Task: estimate the r2SCAN+rVV10 result for the (112) surface of Cu2BeSnTe4 (I-42m).
Answer: surface energy 0.49 J/m2

Q: What does r2SCAN give for a TmLuOs(0 0 1) slab (Pnma, #62)?
A: The surface energy is 1.31 J/m2.

Task: estimate the r2SCAN+rVV10 result for a BaAl2Te2Se2(0 1 0) slab (Cccm, #66).
Answer: surface energy 0.41 J/m2

Q: What does r2SCAN give for a Ta2Si(0 1 3) slab (Fddd, #70)?
A: The surface energy is 2.72 J/m2.

Task: estimate the r2SCAN+rVV10 result for the (112) surface of CaSn4Te5 (I4/mmm) (remark: perhaps lowered by a distortion).
Answer: surface energy 0.37 J/m2

Q: What does r2SCAN give for a Pd6Ag5Ga(1 2 3) slab (Immm, #71)?
A: The surface energy is 1.24 J/m2.

Q: What does r2SCAN+D4 give for a LiSb2Te4(0001) slab (R-3m, #166)?
A: The surface energy is 0.14 J/m2.

Task: estimate the r2SCAN+rVV10 result for a Hf3Ni3Sb4(1 1 0) slab (I-43d, #220) (another cut, no spin) (remark: may be polar).
Answer: surface energy 1.73 J/m2

Q: What does r2SCAN give for the (0001) surface of Ba3ZnNb2O9 (P-3m1)?
A: The surface energy is 0.96 J/m2.

Q: What does r2SCAN+rVV10 give for a LiN2(11-20) slab (P63/mmc, #194)?
A: The surface energy is 0.60 J/m2.

Q: What does r2SCAN give for a TiOF(1 2 0) slab (P42/m, #84)?
A: The surface energy is 0.73 J/m2.

Task: estimate the r2SCAN+rVV10 result for a KSbP2Se6(1 0 -1) slab (P21, #4).
Answer: surface energy 0.20 J/m2